HSE12s predicts that Hf2Zr4CN5 (Pmmm) has a density of states within about 0.4 eV of the Fermi level of 0.273 states/eV per atom. PBEsol+DMFT predicts that a (11-20)-oriented surface of hexagonal Ir3Co (#187) (film 4.0 angstroms in thickness) has a largest lasting moment of a d shell in the paramagnet of 1.197 μB, a largest instantaneous moment of a d shell of 1.764 μB and a mass enhancement of the quasiparticles of 1.758.